| Compound | Symmetry | System | Method | Remark | Mode frequency (harmonic) [cm^-1] |
|---|---|---|---|---|---|
| MgO | Fm-3m | B on Mg's site next to Sc on Mg's site, charge +1, Cs symmetry, local vibrational mode: the highest of 3 | HSE06 at r2SCAN's lattice | its lab check passed, but had no case like this | 800 |